Calculated properties

Calculations on CuNbO3 (R-3c) with r2SCAN meta-GGA yield an energy of formation of -2.2 eV per atom.

With GGA-PBE, we obtain for Pt10Tl2AsP (Pmmm) (remark: doubtful: it includes the strain energy of another functional's geometry) an energy of formation of -0.1 eV per atom.

With GGA-PBE, we obtain for As4 Mo2 P4 Re1 W1 (P1) (remark: doubtful: it includes the strain energy of another functional's geometry) an energy of formation of -0.2 eV per atom.

With MACE-MPA-0 (machine-learned potential), we obtain for Co1 Ni1 Pt2 (Cmmm) an energy of formation of -0.1 eV per atom.

Calculations on Ag1 Bi1 K2 (Cmcm) with GGA-PBE yield an energy of formation of -0.3 eV per atom.

With PBE+D4, we obtain for Cd1 Te2 Zn1 (P3m1) an energy of formation of -0.4 eV per atom.

Calculations on Al1 In3 N2 P2 (R3m) with SevenNet-l3i5 (machine-learned potential) yield an energy of formation of -0.1 eV per atom.

With GGA-PBE, we obtain for Si4 Ta1 Ti1 (F222) (remark: doubtful: it includes the strain energy of another functional's geometry) an energy of formation of -0.5 eV per atom.

Calculations on C1 Ge6 Si8 Sn1 (Cm) with PET-OMAD-S (machine-learned potential) yield an energy of formation of 0.2 eV per atom.

With PET-OMat-S (machine-learned potential), we obtain for CrPS4 (chromium phosphorus tetrasulfide) (C2/m) (remark: doubtful: it includes the strain energy of another functional's geometry) an energy of formation of -0.4 eV per atom.

With GGA-PBE, we obtain for CdHfO3 (cadmium hafnate) (R3c) (remark: doubtful: it includes the strain energy of another functional's geometry) an energy of formation of -2.6 eV per atom.

Calculations on Hg1 Te2 Zn1 (R3m) with GGA-PBEsol yield an energy of formation of -0.3 eV per atom.

Calculations on Al1 B1 N2 (Cm) with SevenNet-0 (machine-learned potential) yield an energy of formation of -1.1 eV per atom.

With DFT-LDA, we obtain for an isolated sheet of H1 Si3 (P-3m1) (layer count 1) (remark: doubtful: it includes the strain energy of another functional's geometry) an energy of formation of 0.0 eV per atom.

With GGA-PBE, we obtain for CsCl-type MgRh an energy of formation of -0.4 eV per atom.

Calculations on tetragonal tungsten silicide (I4/mmm) with GGA-PBE yield an energy of formation of -0.3 eV per atom. In experiments on it, the formation enthalpy is -22 kcal/mol (C11 tetragonal).